First-principles data

When the reaction [C2H5O]* + Mo(cht)(CO)3 → [C2H5O]Mo(cht)(CO)2* + CO (Mo(cht)(CO)3 = tricarbonyl(cycloheptatriene)molybdenum) at a full inhibitor layer of ethanol (bound by EtOH → C2H5O* + ½ H2; 5.9 per nm²) on clean (110) surface of molybdenum (lateral cell area: 1.54 nm²) is calculated with r²SCAN+rVV10 (remark: not checked against measurements; a spectator ligand has slipped on or left its metal), the E(separated products) − E(separated reactants) is 0.78 eV.
When the decomposition of an adsorbed EtCp ligand to adsorbed cyclo[C(CH2CH3)CCHCHCH] and adsorbed H on Ru(10-15) is calculated with RPBE//rev-vdW-DF2 (remark: not checked against measurements), the ΔE of reaction with adsorbates at infinite separation is 0.28 eV.